{"compound": "monoclinic NiWO4", "space_group": "P21/c, no. 14", "system": "(0 0 1) face, film thickness 7.5 Å", "method": "HSEsol", "remark": "doubtful: the cell's symmetry or starting geometry may have kept it from a lower structure", "EA [eV]": 4.77}
{"compound": "rhombohedral Cd2Hg2STe3", "space_group": "R3m, no. 160", "system": "(11-20) face, film thickness 6.7 Å", "method": "DFT (r2SCAN)", "EA [eV]": 4.17}
{"compound": "Pb2ZnO2Cl2", "space_group": "C2/m", "system": "sheet, 2 layers", "method": "vdW-DF-cx", "EA [eV]": 2.80}
{"compound": "trigonal Hf2SnS6", "space_group": "P-31m, no. 162", "system": "two-dimensional crystal, layer count 2", "method": "rVV10", "EA [eV]": 6.07}
{"compound": "monoclinic PbCd2Se3", "space_group": "C2/c, no. 15", "system": "(0 1 0) face, film thickness 6.2 Å", "method": "TM", "EA [eV]": 4.00}
{"compound": "monoclinic Tl2ZrSe3", "space_group": "P21/m, no. 11", "system": "(0 1 0) face, film thickness 8.0 Å", "method": "DFT (r2SCAN)", "EA [eV]": 3.53}
{"compound": "Sn2S3", "system": "neutral tin-on-sulfur antisite (3-fold site) in a sheet, supercell of 30 atoms", "method": "DFT (PBEsol)", "remark": "doubtful", "EA [eV]": 5.22}
{"compound": "monoclinic Bi3GaO6", "space_group": "P21/c, no. 14", "system": "(0 0 1) face, film thickness 8.1 Å", "method": "DFT-LDA", "EA [eV]": 2.94}
{"compound": "trigonal Cs3F2Cl", "space_group": "P-3m1, no. 164", "system": "(10-10) face, film thickness 11.4 Å", "method": "DFT-LDA", "EA [eV]": 1.67}
{"compound": "trigonal UBi2O6", "space_group": "P-3m1, no. 164", "system": "(11-20) face, film thickness 7.7 Å", "method": "DFT (PBEsol)", "EA [eV]": 3.80}
{"compound": "orthorhombic Cs2IrOCl5", "space_group": "Cmcm, no. 63", "system": "(0 0 1) face, film thickness 17.3 Å", "method": "hybrid DFT (HSE06)", "EA [eV]": 4.60}
{"compound": "rhombohedral LaOH", "space_group": "R-3m, no. 166", "system": "(11-20) face, film thickness 4.0 Å", "method": "DFT (r2SCAN)", "EA [eV]": 1.02}